HfZrO4 (space group Pc), V_O-H_i complex, O site, 2 Hf + 1 Zr neighbours at a mean 2.11 Å, net moment 1 μB at charge +2 and 0 μB at charge +1, metastable form at charge +2 | HISS (remark: one charge is never the lowest (negative U); the pair isn't bound at some charges; such values missed their lab check) | E(q = +2, Req of q = +1) − E(q = +2, Req of q = +2): 1.28 eV
TiAl (space group P4/mmm), free-standing 1.16 nm thick (111) film, indices of the four-atom cell, 5 atomic layers, 300 K, current along [1-10] | RPBE on rescaled r2SCAN geometries (remark: not checked against measurements) | Sharvin conductance per unit width with EF shifted by -0.2 eV: 8.44 G₀/nm | Sharvin conductance per unit width with EF shifted by -0.1 eV: 8.21 G₀/nm | Sharvin conductance per unit width with EF shifted by +0.1 eV: 7.29 G₀/nm | Sharvin conductance per unit width with EF shifted by +0.2 eV: 7.33 G₀/nm
rutile GeO2, point defect Ag_Ge, M_tot = 1 μ_B at q = 0, M_tot = 2 μ_B at q = -1 | HISS + one-dimensional multiphonon theory with HSE06 coupling (remark: from an extrapolated curve; other routes probably dominate; depends on where the coupling is taken; such values missed their lab check badly, and real capture can be far faster) | direct non-radiative multiphonon capture cross-section for holes at 300 K, defect initially in charge state -1: 1.8e-19 cm²
near-interface Ga dangling bond with three N back-bonds at SiO2 on both polar faces of GaN, 0.7 Å into the GaN from interface 1, the Ga face, (0001), of GaN against SiO2, total charge 0, reaction: among the atoms of Ga-F + H2O, a step that breaks Ga-F, Ga-O and Ga-O and forms Ga-O, Ga-O and Ga-F | r2SCAN+rVV10 + transition-state theory with a kT/h prefactor (remark: one path at one site in one model; a more direct path may be much lower; not checked against measurements) | log10 of the forward rate in s⁻¹ at 125 °C: 10.6 | log10 of the forward rate in s⁻¹ at 400 °C: 11.8 | log10(reverse rate / 1 s⁻¹) at 125 °C: -7.7 | log10(reverse rate / 1 s⁻¹) at 400 °C: 0.9
vacant O site with 2 N occupying 2 adjacent O sites, near the amorphous HfO2/amorphous SiO2 interface, d_int = 0.3 Å (in a-HfO2, from interface #1) | hybrid DFT (HSE06) (remark: one site in one model; a lower structure may be missing; includes a wider rearrangement of the stack; not checked against measurements) | passivation reaction energy (negative if exothermic) exchanging atoms with N2 molecules and O2 molecules, Fermi level at mid-gap of amorphous HfO2: 6.15 eV
H transfer to the surface (CH2CHCH2* → CH2CCH2* + H*) on the Si-terminated NiSi2(111) slab with a preadsorbed Ni layer of 15.6 atoms nm⁻², 1.15 nm² of surface per periodic cell | rev-vdW-DF2 | breaking C-H bond distance at the TS: 1.92 angstrom | magnitude of the TS imaginary frequency with the slab atoms held fixed: 427 cm^-1 | q_ads(TS), net Bader charge: -0.47 e | ZPE(TS) − ZPE(reactant state): -0.17 eV
bare monoclinic ZrO2(001), ordered monolayer of the thiol C4H10S (R-SH → RS* + H*, R = butyl, H* on a surface anion), 2.48 molecules per nm², 2 per cell | r2SCAN+rVV10 on rev-vdW-DF2 geometries (remark: not checked against measurements; the surface may rebuild to a lower form) | SAM formation energy per molecule vs the unfunctionalized surface and gas-phase precursor (negative if exothermic): -2.04 eV
reactant complex of the gas-phase abstraction Ru(EtCp)(dmpd) + F → Ru(CH3C(CH2)CHC(CH2)CH2)(EtCp) + HF, doublet; dmpd: 2,4-dimethylpentadienyl | ωB97X-D3(BJ) | distance between the C and H atoms whose bond is broken in the reaction: 1.10 angstrom | C–H Mayer BO (bond cleaved in the reaction): 0.94 | fluorine–hydrogen distance for the bond that the reaction forms: 2.24 angstrom | F-H MBO (bond formed on reaction): 0.00
protonolysis reaction WCl6 + CH3C(O)OH → W(CH3C(O)O)Cl5 + HCl in the gas phase | ωB97M-V//ωB97X-D3(BJ) (remark: this method missed its lab check on transition metals' reaction enthalpies) | ΔHr(T = 298 K): -3.3 kJ mol⁻¹ | Gibbs free energy of the products relative to the reactants at 100 °C and 1 bar: -3.0 kJ mol⁻¹ | Gibbs free energy of the products relative to the reactants at 200 °C and 1 bar: -2.7 kJ mol⁻¹ | Gibbs free energy of the products relative to the reactants at 300 °C and 1 bar: -2.4 kJ mol⁻¹ | Gibbs free energy of the products relative to the reactants at 400 °C and 1 bar: -2.3 kJ mol⁻¹
rutile SnO2 (space group P42/mnm), Cd on Sn's site, in its lowest form at each charge | hybrid DFT (HSE06) (remark: not checked against measurements) | defect relaxation volume in charge state -1 at EF = E_VBM: 7.1 Å3 | relaxation volume in charge state -1 with the Fermi level at the conduction band minimum: -1.7 Å3
hexagonal La2O3, Al_La-V_O complex, charge -2, spin 1, on the O site with 4 La at a mean 2.39 Å, about C1 symmetry, nucleus: La with 7 O at 2.32 to 2.78 Å, 3.84 Å from the atom with the most spin | r2SCAN on HSE06 geometries (remark: the ground state is unsure; probably depends on the cell's size) | Voronoi atomic spin population ρ: 0.013 electrons
diamond (C), Ge_C-O_C complex, charge +1, spin 1/2, about Cs symmetry, nucleus: C with 4 C at 1.50 to 1.55 Å, 1.5 Å from the atom with the most spin | r2SCAN on HSE06 geometries | Voronoi atomic spin population ρ: -0.011 electrons
GaP (space group F-43m), recoiling Ga atom, bonded to 4 P, 144-atom cell at 0 K, kicked along [1 1 0.17], 28° from pointing at a bonded neighbour, on a line that passes 0.5 Å from the Ga atom 3.8 Å ahead, one trajectory after a recoil of 35.7 eV | r2SCAN molecular dynamics | kinetic energy of the primary knock-on atom at 5.7 fs: 33.35 eV | kinetic energy of the primary knock-on atom at 8.06 fs: 30.49 eV | kinetic energy of the primary knock-on atom at 11.87 fs: 24.47 eV | kinetic energy of the primary knock-on atom at 17.62 fs: 19.45 eV | kinetic energy of the primary knock-on atom at 26.13 fs: 14.50 eV | kinetic energy of the primary knock-on atom at 38.09 fs: 4.68 eV
a-InGaO (In:Ga = 2:1), Ga atom (neighbours O at 1.86, 1.86 and 1.88 Å; H at 1.56 Å; nearest metal Ga at 3.04 Å; 1.56 Å from the defect) at an O vacancy with one H 2.8 Å away (charge -1; as H on metal; the missing O was bonded to 2 In and 2 Ga; the metals nearest to the vacant site are In at 1.8 Å, Ga at 1.9 Å, In at 2.2 Å, Ga at 2.5 Å and Ga at 3.6 Å) | DFT (r2SCAN) (remark: not checked against measurements; a learned potential made the glass; metals trap two of the electrons, and in HSE06 such forms are almost never as stable as charge +1; includes a lasting rearrangement of the glass; without the cell's charged background, about 0.2 eV higher per unit of positive charge; with the core hole its sign may differ) | initial-state Ga 1s core-level binding energy shift relative to the Ga average in the defect-free film: -0.24 eV | ΔEB(Ga 1s, initial state) with respect to the same site in the defect-free cell: -0.30 eV
OH-covered monoclinic HfO2(-111) (2.3 terminal OH nm⁻², 2.3 bridging OH nm⁻²), band of the bend of OH bonded to two Hf (the 4th highest in wavenumber of 4 such; one mode per cell) at the reacting site after the step O-H* + SiH3(NSi2H6) → O-SiH3* + disilazane, cell covering 1.3 square nanometres | r2SCAN+rVV10 (remark: such values missed their lab check in r2SCAN+rVV10; the product may have lower forms) | ω_harm: 663 cm^-1 | harmonic frequency of the deuterated isotopologue (D replacing H): 486 cm^-1
organosilicate glass (SiCOH) with CH2 as a quarter of its bridges (modelled as Si32C16O48H32), reaction Si-O + CH3OH → Si-OCH3 + H-O of one molecule with one Si-O bond, at one 1.63 Å bond picked for a low transition state, with the attacked Si bonded to 4 O, and the leaving O to 2 Si at an angle of 134° to the bond, at the transition state | r2SCAN+rVV10 (remark: the glass is a bond-switching model) | Bader effective charge of the Si being attacked: 3.25 e | leaving O Bader charge: -1.54 e | Bader charge on the O atom of the molecule: -1.33 e | Bader charge on the transferred H atom: 0.66 e
Al_3/ML-MoSe2 (ML = monolayer), most stable isomer not lying flat on the surface | r2SCAN+rVV10 | minimum Al-Al interatomic distance in the cluster: 2.56 angstrom | distance to the nearest surface Se atom: 2.56 angstrom | Σq_Bader over the cluster atoms: 1.14 e | ms of the cluster (Hirshfeld, net): 0.5 μ_B | adhesion energy relative to the free cluster frozen in its supported geometry (positive = bound): 1.13 eV
4H-SiC, Si_C-V_C complex, kk configuration on C sites, total magnetic moment 0 μ_B for q = +2 and 1 μ_B for q = +1 | hybrid DFT (HSE06) (remark: such values missed their lab check) | emission linewidth at 0 K for electron capture by the +2 charge state: 0.36 eV | emission bandwidth at 0 K for hole capture by a center of charge +1: 0.37 eV
Si(100)(2×1) with two F atoms per dimer (one on each Si), etch step (*Si)2(*SiF)SiF + F2(g) → (*Si)(*SiF)SiF2 + *SiF (F2 breaking the Si-Si back bond; doped with P; P in place of a subsurface Si, two bonds from the site), computational cell spanning 1.18 nm² in the surface plane | HSE06-D3(BJ)//r2SCAN+rVV10 (remark: a state is metallic, and so sensitive to the k-mesh; for very heavy doping, and the dopant's effect is uncertain by about 0.1 eV; its electronic state is in doubt; its k-points omit Γ, so the gap may be too wide) | calculated E_LUMO − E_HOMO of the reacted thin slab (surface states counted, any gas product removed): 0.15 eV | highest occupied eigenvalue of the reacted slab, referenced to the vacuum level, with no gas-phase products present: -5.45 eV | slab LUMO energy vs. vacuum after reaction, with any gas-phase product removed: -5.30 eV
a-GaZnO (Ga:Zn = 2:1), O atom (bonded to 2 Ga and 1 Zn; 2.38 Å from the defect) at interstitial H (charge -1; as a hydroxyl; nearest metals Ga at 2.4 Å, Ga at 2.6 Å, Ga at 2.8 Å, Ga at 2.9 Å and Ga at 3.1 Å) | DFT (r2SCAN) (remark: such values missed their lab check; a learned potential made the glass; metals trap two of the electrons) | ¹⁷O quadrupolar coupling constant C_Q: 4.81 MHz | asymmetry ηQ of the quadrupole coupling tensor: 0.89
amorphous In-Ga-Zn oxide (In:Ga:Zn = 4:1:1), hydroxyl's O at interstitial H (charge +1) | LAK with a full core hole on r2SCAN geometries (remark: such values missed their lab check; a learned potential made the glass; some sites aren't minima in HSE06; some sites include a lasting rearrangement of the glass) | O K-edge XAS centroid (528–548 eV, 1 eV broadening, calibrated to the measured ZnO peak, averaged over the 4 O sites bonded to 2 In): 539.25 eV | site-averaged O K-edge NEXAFS centroid for the 4 atoms with a first coordination shell of 2 In and 1 Ga (528–548 eV window, 1 eV broadening, calibrated to the experimental peak position of ZnO): 539.48 eV | site-averaged O K-edge NEXAFS centroid for the 6 atoms with a first coordination shell of 2 In and 1 Zn (528–548 eV window, 1 eV broadening, calibrated to the experimental peak position of ZnO): 539.31 eV | O K-edge XAS centroid (528–548 eV, 1 eV broadening, calibrated to the measured ZnO peak, averaged over the 11 O sites bonded to 3 In): 539.18 eV | ΔE_onset at the O K absorption edge (same atom, with defect minus without), mean over 30 sites: 1.96 eV | displacement of the oxygen K-edge absorption threshold energy from the same atom's defect-free value, minimum over 30 sites: 1.15 eV
Al(CH3)2Cl* → Al(CH3)Cl* + CH3* on the Al/Co-terminated CoAl(110) surface with 14.3 preadsorbed Al atoms/nm², 0.91 nm² of surface per periodic cell | rev-vdW-DF2 (remark: this method missed its lab check on clean surfaces' barriers; the clean surface's value is doubtful) | coverage-induced shift of the transition-state energy from its clean-surface value, both relative to the gas phase: -0.22 eV
bare TiO2(101) in the anatase structure, reaction TiCl4 → TiCl3* + Cl* (dissociative adsorption), calculated in a cell of 1.16 square nanometers | RPBE//r2SCAN+rVV10 (remark: r2SCAN+rVV10 missed its lab check on barriers) | Ea (from the adsorbed state): -0.28 eV | transition-state energy relative to the separated reactants: 0.28 eV | backward energy barrier: 0.16 eV | effective barrier (largest climb from any state to a later one along the reaction path): 0.56 eV
β-Si3N4(10-10) with 4.5 NH2 and 4.5 NH per nm², band of the wag of NH2 bonded to Si (one mode per cell) at the reacting site after the step N-H* + SiMe3(NMe2) → N-SiMe3* + HNMe2, 1.3 nm² cell | DFT (PBEsol) (remark: not checked against measurements; the product may have lower forms; less sure, as it couples to atoms that were held; rough, from few k-points) | infrared band strength per cell, summed over the two in-plane axes: 610 km/mol
amorphous La2Si2O7 network, one triplet O2 molecule, at one cell's bottleneck, in a ring of 3 La, 2 Si and 5 O atoms, centred 1.63 Å from the nearest atom of the undisturbed glass, closest contact O to O 2.34 Å | transition-state theory on r2SCAN+rVV10 (remark: not checked against measurements; a learned potential made the glass; bonds of the glass change; the search can miss sites where the gas takes an electron or reacts; one of the path's saddles is unconfirmed, so the barrier may be too low; a lower path may be missing; uncertain by an order of magnitude or more; a real film may be far more permeable) | log10(P in mol/m/s/Pa) for the given cell, dilute-gas regime, 25 °C: -50.3 | log10(P in mol/m/s/Pa) for the given cell, dilute-gas regime, 200 °C: -37.4 | log10(P in mol/m/s/Pa) for the given cell, dilute-gas regime, 400 °C: -30.8 | log10(P in mol/m/s/Pa) for the given cell, dilute-gas regime, 900 °C: -24.1
reaction Si2H6* → SiH3SiH2* + H* on Si-terminated MnP-type RhSi(011) (axes b < a < c) precovered with 4.4 CH2CHCH2 per nm², 1.58 nm² of surface per periodic cell | optB88-vdW//rev-vdW-DF2 (remark: the same calculation in rev-vdW-DF2 missed its lab check on clean surfaces' barriers; the barrier may be too high, as the path starts above the reactants' lowest state; the layer rearranges into a higher form than its reference, and a lower one may exist; the clean surface was searched harder than the layer; the saddle is mainly another motion than the bond's breaking; it binds differently on the clean surface) | coverage-induced shift of the transition-state energy from its clean-surface value, both relative to the gas phase: 1.24 eV
the reaction Al(C2H5)F* → Al(C2H5)* + F* on Al-terminated D023-ZrAl3(110) | rev-vdW-DF2 (remark: this method missed its lab check) | transition-state energy relative to the adsorbed reactant: 0.44 eV
Si(111)-2×2 with adatoms, otherwise clean, reaction I* + H* → HI(g) (recombinative desorption) at an adatom and the nearest rest atom (Ge-I and Ge-H), cell cross-section 1.54 nm² parallel to the surface | RPBE//r2SCAN+rVV10 (remark: r2SCAN+rVV10 missed its lab check on barriers; no saddle was found) | activation energy: 1.44 eV
gaseous SiF2Cl2, name: dichlorodifluorosilane | G0W0@ωB97X-D3(BJ)//ωB97X-D3(BJ) | negative of the energy of occupied level 7 relative to vacuum, counted from the highest, degenerate levels grouped: 16.3 eV | negative of the energy of occupied level 8 relative to vacuum, counted from the highest, degenerate levels grouped: 16.8 eV | negative of the energy of occupied level 9 relative to vacuum, counted from the highest, degenerate levels grouped: 17.7 eV | negative of the energy of occupied level 10 relative to vacuum, counted from the highest, degenerate levels grouped: 18.5 eV
amorphous In-Zn oxide (In:Zn = 2:1), In atom (bonded to 5 O; 2.59 Å from the defect) at interstitial H (charge +1; as a hydroxyl; nearest metals Zn at 2.3 Å, In at 2.6 Å, In at 2.7 Å, In at 2.7 Å and In at 2.8 Å) | DFT (r2SCAN) (remark: such values missed their lab check, which had only other elements; a learned potential made the glass; the structure isn't a minimum in HSE06) | quadrupole coupling constant C_Q of ¹¹⁵In: 130 MHz | asymmetry ηQ of the quadrupole coupling tensor: 0.75
hexagonal BN, Be_B-V_B complex, at the measured lattice, charge -1, spin 1/2, about C1 symmetry, nucleus: B with 3 N at 1.39 to 1.45 Å, 1.39 Å from the atom with the most spin | PBEsol on HSE06 geometries | ¹¹B isotropic HFCC: -8.84 MHz | dipolar hyperfine coupling T of ¹¹B (A∥ = a_iso + 2T): 6.19 MHz | ¹¹B nuclear quadrupole coupling eQV_zz/h: 3.31 MHz | Voronoi atomic spin population ρ: 0.010 electrons
Ge(100)-p(2×2) (clean, buckled dimers), C atom (bonded to H, N and C; C-N 1.34 Å, C-C 1.41 Å) of intact adsorbed pyrrole, surface coverage 0.78 nm⁻² | r2SCAN ΔSCF on r2SCAN+rVV10 geometries (remark: less sure, as electrons probably drifted into a level that the hole pulls down) | C 1s BE (vs. E_vac of the adsorbate-free surface, one-point calibration to experiment): 290.34 eV